DFT results

crystal	symmetry	system	functional	remark	result
Sr2Ag3GaSn4	P-4m2	-	r2SCAN meta-GGA	-	lattice constant a 4.564 Å; lattice constant c 12.17 Å; density 6.835 g/cm³; mean distance to the nearest neighbour 2.917 Å; mean distance from Ga to its 4 nearest neighbours 2.807 Å
BaCs2S4Th	P2/m, #10	neutral cesium vacancy (site 1 of 2), 32-atom host supercell	r2SCAN+D4	doubtful	net spin moment of the cell 0.325 μB; largest spin moment on one atom 0.030 μB
I6Mg2Sr	C2/m, #12	two-dimensional crystal, layer count 1	r2SCAN+D3(BJ)	-	electron affinity 2.63 eV
MoPd2Si3	Pmc2_1, #26	-	PET-OMAD-S (machine-learned potential)	without LO-TO splitting	highest zone-center phonon 412 cm⁻¹